Computed values

We ran r²SCAN on diffusion of the O interstitial or interstitialcy along the Σ7 (21-30) twin boundary in WC-type TaN (remark: not checked against measurements) and found that its migration barrier (along [0001]) is 1.60 eV, its migration barrier (along [4-510]) is 4.52 eV, its migration barrier in the easiest direction minus the bulk's is -2.65 eV and its migration barrier in the easiest direction minus the bulk's, plus the segregation energy is -6.65 eV. We ran GGA-PBEsol on diffusion of the interstitial B in bulk C11b WSi2 (remark: not checked against measurements) and found that its migration barrier is 1.54 eV.